bare AlAs(110), reaction Si (adatom) + Al (top layer) → Si (top layer) + Al (adatom) (an adatom's exchange into the top layer), 1.36 nm² supercell by r²SCAN+rVV10 => ZPE correction to the reaction energy 0.00 eV
interstitial Cl in amorphous In-Ga-Zn oxide (In:Ga:Zn = 4:2:3), at a site where it rests at charge -1 as a chloride ion, with Cl bonded to Zn at 2.61 Å, In at 2.61 Å, In at 2.87 Å, In at 2.90 Å, Fermi level at the conduction band minimum, against ½Cl2 by HSE06 (relaxed in HSE06) (remark: a learned potential made the glass; not checked against measurements; one site in one model) => formation energy of the defect in the -1 charge state -0.47 eV